Calculated properties

Within DFT-r2SCAN, Te on P's site at the In core of the 30° Shockley partial in InP in F-43m (Burgers vector 1/6⟨112⟩, line along ⟨110⟩, glide plane (111), core structure: glide set, with its core atoms paired along the line, one defect per 16.7 Å of line) (remark: this method missed its lab check in Si; includes the potential of a charged line, which depends on the cell) is found to have a segregation energy to the dislocation with E_F at VBM + 0.56 eV, sign chosen so that positive means attraction of 0.38 eV and a segregation energy to the dislocation with E_F at VBM + 1.01 eV, sign chosen so that positive means attraction of 0.38 eV.

N on Si's site at the Si core of the Frank partial of vacancy type in CSi in P63mc (4H polytype, b = 1/4[0001], line direction ⟨11-20⟩, fault plane (0001), lowest-energy core found, one defect every 12.3 Å along the line) was studied in dielectric-dependent r²SCAN hybrid on r²SCAN geometries (remark: the same calculation in r2SCAN missed its lab check in Si; the core shifts or is rebuilt, so it depends on the defects' spacing), where its dislocation binding energy of the defect with charge +1, positive if attractive equals 5.92 eV.

Within HSE06 on r²SCAN geometries, interstitial O at the As core of the 30° Shockley partial in AsGa in F-43m (Burgers vector 1/6⟨112⟩, line along ⟨110⟩, glide plane (111), core structure: glide set, with its core atoms paired along the line, one defect per 16.0 Å of line) (remark: the same calculation in r2SCAN missed its lab check in Si) is found to have a dislocation binding energy of the defect with charge 0, positive if attractive of 0.83 eV and a dislocation binding energy of the defect with charge -2, positive if attractive of 1.78 eV.

Mn on Ge's site at the 90° Shockley partial in Ge in Fd-3m (Burgers vector 1/6⟨112⟩, line along ⟨110⟩, glide plane (111), core structure: glide set, with the double-period reconstruction, one defect per 16.1 Å of line) was studied in DFT-r2SCAN (remark: this method missed its lab check in Si), where its E_b to the dislocation (E_b > 0 attractive), E_F at midgap, q_core = -1, q_bulk = -2 equals 1.10 eV and its dislocation binding energy of the defect with charge -1, positive if attractive equals 0.98 eV.

Within DFT-r2SCAN, interstitial Li at the Frank partial of interstitial type in Si in Fd-3m (Burgers vector 1/3⟨111⟩, line along ⟨110⟩, fault plane (111), core structure: 5/7 ring, with every atom fourfold, one defect per 15.4 Å of line) (remark: this method missed its lab check) is found to have a segregation energy to the dislocation with E_F at VBM + 0.16 eV, sign chosen so that positive means attraction of 0.30 eV and a segregation energy to the dislocation with E_F at VBM + 0.42 eV, sign chosen so that positive means attraction of 0.30 eV.

Within HSE06 on r²SCAN geometries, In on Ga's site at the P core of the 30° Shockley partial in GaP in F-43m (Burgers vector 1/6⟨112⟩, line along ⟨110⟩, glide plane (111), core structure: glide set, with its core atoms paired along the line, one defect per 15.4 Å of line) (remark: the same calculation in r2SCAN missed its lab check in Si) is found to have a segregation energy to the dislocation with E_F at VBM + 0.36 eV, sign chosen so that positive means attraction of 0.25 eV and a segregation energy to the dislocation with E_F at VBM + 1.34 eV, sign chosen so that positive means attraction of 0.28 eV.